EuO$_{6}$SrTi$_{2}$ [#121], (001) in-plane biaxial strain of +1.5%
functional: GGA-PBEsol
total magnetic moment per atom: 0.68 μB/atom

CCo$_{2}$MgRu [#123], (001) in-plane biaxial strain of -1.5%
functional: LDA
total magnetic moment per atom: 0.00 μB/atom

FePd6Cu [P4/mmm]
functional: LDA
total magnetic moment per atom: 0.52 μB/atom

Ir12Co2Ni [I4/m], +1.6% biaxial strain in the (001) plane
functional: vdW-DF-cx
total magnetic moment per atom: 0.16 μB/atom

Sc2TiVO6 [R3]
functional: HSE
remark: not the ground state
total magnetic moment per atom: 0.30 μB/atom

FeIr2 [P-3m1], spins up-up-down
functional: GGA-PBEsol
total magnetic moment per atom: 0.17 μB/atom

HoSH [P-6m2]
functional: v2-sregTM
total magnetic moment per atom: 1.31 μB/atom

Cr$_{2}$O$_{5}$Sr$_{2}$ [#47], FM ordering
functional: PBEsol+U+SOC
remark: doubtful
total magnetic moment per atom: 0.67 μB/atom

HfTa4Fe [C2/m]
functional: r2SCAN+rVV10
total magnetic moment per atom: 0.07 μB/atom

CeGd$_{2}$In$_{3}$ [#123]
functional: LDA
total magnetic moment per atom: 2.52 μB/atom

LiNbO3-type MnO$_{3}$Ti, (0001) in-plane biaxial strain of -2.4%
functional: LDA
total magnetic moment per atom: 0.00 μB/atom

ClFeO$_{4}$W [#59], moments aligned in the same direction
functional: HSE
total magnetic moment per atom: 0.71 μB/atom

CuFe$_{2}$Ni$_{9}$ [#123]
functional: mTASK
total magnetic moment per atom: 1.07 μB/atom

copper iron disulfide [#82], +3% strain applied along the [001] axis
functional: optB88-vdW
total magnetic moment per atom: 0.00 μB/atom

Al$_{6}$OsReU$_{4}$ [#164], +3% strain applied along the [0001] axis
functional: LDA
total magnetic moment per atom: 0.54 μB/atom

Ir2CoPt [P4mm], spins 90° spiral
functional: LDA
total magnetic moment per atom: 0.00 μB/atom